{"formula": "Nb5RuPt4", "sg": "P4/mmm", "xc": "r²SCAN", "Nb-4d N(EF) per eV per Nb atom": 0.95, "Ru-4d N(EF) per eV per Ru atom": 0.91, "Pt-5d N(EF) per eV per Pt atom": 0.29}
{"formula": "CdCl8Ge2Pb", "sg": "P-1", "xc": "r2SCAN+rVV10", "occupied Ge 4s band center relative to the valence band maximum [eV]": -5.34, "germanium 4p occupation number per atom": 1.5, "chlorine 3p occupation number per atom": 5.5, "occupied Cl 3p band center relative to the valence band maximum [eV]": -2.31}